Simulation summary

| compound | symmetry | method | volume [Å³/atom] |
|---|---|---|---|
| Zr2Se3S | Cm | PET-OMat-S+D3(BJ) (machine-learned potential) | 23.8 |